Computed values

crystal & symmetry & case & theory & remark & result \\
\hline
As1 Ga1 In1 Sb1 (11-20) & R3m, no. 160 & 8.8-Å-thick slab & DFT (PBEsol) & - & computed smallest direct gap 0.850 eV \\
ordered Zr$_{0.2}$Ti$_{0.8}$N & R-3m, no. 166 & - & r2SCAN meta-GGA & - & density of states within about 0.4 eV of the Fermi level 0.390 states/eV per atom \\
Al1 As2 Ga4 Sb3 & R3m, no. 160 & - & DFT (PBEsol) & - & lattice constant a 4.208 Å; lattice constant c 51.61 Å \\
ZrTiS2Se2 & P3m1 & Br substituting for Se (next to 3 Zr), under -3% of biaxial strain in the (0001) plane, 1 in 8 & PBE+D3(BJ) & - & lattice constant a 3.456 Å; lattice constant c 11.85 Å; mean distance from the doped site to its 3 nearest neighbours 2.728 Å; change in volume per atom 0.669 % \\
Ge1 S1 Se1 Sn1 & P2$_{1}$/m, no. 11 & 2D form, 1-layer & HSE06@PBE & - & computed smallest direct gap 1.774 eV \\
gamma-Ge3N4 & Fd-3m & neutral Ge vacancy (6-fold site), 28-atom cell, N-rich & DFT (PBEsol) & doubtful & formation energy 7.38 eV \\
Ta2Nb2CN2 & F222 & - & MACE-MPA-0 (machine-learned potential) & - & volume 12.1 Å³ per atom \\
B4 N3 P1 & R-3m, no. 166 & 2D form, N = 3 layers & r2SCAN+D3(BJ) & doubtful & electron affinity 2.82 eV \\